Computed values

Q: What does B3LYP-D4/C-PCM with no outer waters give for aqueous-phase [PtCl(H2O)3]+ (square planar, singlet)?
A: The length of the O–H bond to the most positive H atom is 0.976 angstrom, the zero-point energy correction is 206.5 kJ/mol and the co-ordination number of the platinum centre is 4.

Task: estimate the B3LYP-D4/C-PCM with no outer waters result for aqueous [Ni(C2H3O2)(H2O)5]⁺ (octahedral, triplet, ligand bound by 1 carboxyl O; ligand, in any protonation state: acetate).
Answer: length of the O–H bond to the most positive H atom 0.971 angstrom, zero-point energy correction 459.9 kJ/mol and co-ordination number of the nickel centre 6

Task: estimate the B3LYP-D4/C-PCM with no outer waters result for aqueous-phase [Au(C3H4N2)(H2O)]+ (linear, singlet, ligand bound by 1 ring N, protonated at ring N; ligand, in any protonation state: imidazole).
Answer: length of the O–H bond to the most positive H atom 0.974 angstrom, zero-point energy correction 260.2 kJ/mol and co-ordination number of the gold centre 2

Q: What does B3LYP-D4/C-PCM with no outer waters give for aqueous-phase [Zn(C2H7NO)(OH)(H2O)]+ (distorted tetrahedral, singlet, ligand bound by 1 alcohol OH and 1 amine N, protonated at coordinated alcohol O; ligand, in any protonation state: ethanolamine)?
A: The length of the O–H bond to the most positive H atom is 0.972 angstrom, the zero-point energy correction is 362.0 kJ/mol and the co-ordination number of the zinc centre is 4.